1. near-interface H_i at the GaN(1$\bar{1}$00)/Si$_3$N$_4$ interface, in GaN, 0.0 Å from interface 2, +1 charge state attached to 1 N, -1 charge state attached to 1 Si: hybrid DFT (HSE06) (remark: one site in one model; the defect moves or rebonds away from this site; the H stays a proton, with its electrons on the stack's own atoms; this method missed its lab check) isotropic HFCC (69Ga) of the atom with the largest spin population, charge state 0 3166.6 MHz
2. an In vacancy near the interface of pseudomorphic In0.5Ga0.5As on InP(001), 2.2 Å into the In0.5Ga0.5As from interface 1, at a site bonded to 4 As: hybrid DFT (HSE06) (remark: one site in one model; the defect moves or rebonds away from this site; this method missed its lab check) isotropic HFCC (69Ga) of the atom with the largest spin population, charge state 0 2043.4 MHz